First-principles data

r2SCAN with HSE06 band edges predicts that La on Ca's site in K2NiF4-type Ca2SiO4 [I4/mmm] (in the growth that favours it most) (remark: further charges may be stable) has a formation energy (E$_F$ = E$_g$/2) of 0.13 eV.
r2SCAN with HSE06 band edges predicts that an O$_{\mathrm{i}}$ center in tetragonal BaMoO$_4$ (in the growth regime where the defect forms most readily) has a formation energy (E$_F$ = E$_g$/2) of 2.29 eV.
r2SCAN+rVV10 with HSE06 band edges predicts that a V$_{\mathrm{S}}$ center in α-La$_2$S$_3$ (Wyckoff 4c, x = 0.37, y = 0.25, z = 0.57, in the chemical potential limit that most favors the defect) (remark: further charges may be stable) has a formation energy (E$_F$ = E$_g$/2) of -1.01 eV.
r2SCAN with HSE06 band edges predicts that a Ni$_{\mathrm{i}}$ center in Si (in the growth regime where the defect forms most readily) (remark: further charges may be stable) has a formation energy (E$_F$ = E$_g$/2) of 1.91 eV.